DFT results

Sc2GaAlO6 (space group P-6m2), -3.6% biaxial strain in the (0001) plane
functional: SevenNet-l3i5 (machine-learned potential)
energy relative to the unstrained cell: 30.45 meV/atom
mean in-plane stress, positive in tension: -13.45 GPa

CoNi₂Pd₃Si₃ (space group I-4m2), at 12 GPa
functional: GGA-PBEsol
density of states within about 0.2 eV of the Fermi level: 0.618 states/eV per atom

GeN₄Sn₂ (space group P2₁/m)
functional: PET-OMAD-S+D3(BJ) (machine-learned potential)
energy of formation: 0.03 eV/atom

AlCu (space group P-6m2), +2% uniaxial strain along [1-100]
functional: GGA-PBE
remark: without LO-TO splitting
top optical phonon: 299 cm-1

ordered Sn₀.₂₅Ge₀.₇₅ (space group R3m)
functional: r2SCAN+D3(BJ)
density of states within about 0.2 eV of the Fermi level: 0.032 states/eV per atom

AgCo₄Cu₃ (space group I4/mmm), +2.4% uniaxial strain along [001], other dimensions held
functional: GGA-PBE
mean distance to the nearest neighbour: 2.512 Å
shortest distance from Cu to its first shell of neighbours: 2.512 Å
longest distance from Cu to its first shell of neighbours: 2.730 Å

Ru₃Si (space group Fm-3m), on the lattice of Fe3Si
functional: GGA-PBEsol
mean distance to the nearest neighbour: 2.395 Å
mean distance from the Ru site to its 8 nearest neighbours: 2.395 Å

AlB₃N₄ (space group Imm2), at 3 GPa
functional: GFN1-xTB (tight binding)
remark: doubtful
hole mass (harmonic mean over directions): 1.314 m_e

BaNbO₆PbSr (space group Pmmm)
functional: LAK
remark: doubtful: it includes the strain energy of another functional's geometry
energy of formation: -2.59 eV/atom

defect chalcopyrite zinc indium selenide, -1% biaxial strain in the (001) plane
functional: PET-OMAD-S (machine-learned potential)
remark: without LO-TO splitting
top optical phonon: 217 cm-1

Ga₃P₂Sb (space group I-4m2), -1.5% biaxial strain in the (110) plane
functional: GGA-PBE
volume: 23.4 Å³/atom

CSn2SiO8 (space group P3m1)
functional: PW91
mean electron mass: 0.42 m_e

Ta2Co (space group I4/mcm)
functional: rSCAN
density of states within about 0.2 eV of the Fermi level: 0.845 states/eV per atom

MoSiC2 (space group P3m1)
functional: PET-MAD-S 1.6 (machine-learned potential)
bulk modulus: 214 GPa

HgNbS₂Se, two-dimensional (2D) nanosheet
functional: HSE06@PBE
calculated smallest direct gap: 2.328 eV

rutile GeO2 (space group P42/mnm)
functional: GW (G0W0 from PBE)
calculated band gap: 3.63 eV
experiment: band gap 4.68 eV (rutile)